Simulation summary

calcium hafnate (CaHfO3) (Imma), neutral Ca vacancy, vs. pure elements, 30 atoms/cell
functional: DFT-PBEsol
formation energy E_f: 9.30 eV

In2Ga3AlAs6 (P2), neutral In vacancy, 24-atom cell, from the pure elements
functional: DFT-r2SCAN
formation energy E_f: 3.67 eV

SnGe3Si6 (Imm2), neutral O in an interstitial position, vs. pure elements, 30 atoms/cell
functional: DFT-r2SCAN
formation energy E_f: -3.09 eV

ZrRhAl5 (P4/mmm), neutral Rh-on-Zr antisite defect, vs. pure elements, 28 atoms/cell
functional: DFT-r2SCAN
formation energy E_f: 1.13 eV

Zr2TiPtSi4 (Pm), neutral Zr vacancy (15-fold site), 32-atom cell, from the pure elements
functional: DFT-r2SCAN
formation energy E_f: 2.77 eV

MgInBr3 (Pnma), neutral In-on-Mg antisite defect, vs. pure elements, 40 atoms/cell
functional: DFT-PBEsol
remark: doubtful
formation energy E_f: 2.83 eV

In7GaP8 (Fmm2), neutral P vacancy (site 4 of 4), vs. pure elements, 32 atoms/cell
functional: DFT (LDA)
remark: doubtful: it includes the strain energy of another functional's geometry
formation energy E_f: 2.73 eV

Zr3Pt4Sb4 (I-42m), neutral Zr vacancy (site 2 of 2), vs. pure elements, 33 atoms/cell
functional: rev-vdW-DF2
remark: doubtful: it includes the strain energy of another functional's geometry
formation energy E_f: 4.10 eV